Calculated properties

Crystal, Symmetry, Theory, Mean Bader effective charge Q_B of Ca [e], Mean Bader effective charge Q_B of Ga [e], Mean Bader effective charge Q_B of Al [e], Mean Bader effective charge Q_B of Se [e]
CaGaAlSe₄, No. 125, r2SCAN+rVV10, 1.56, 1.04, 2.23, -1.21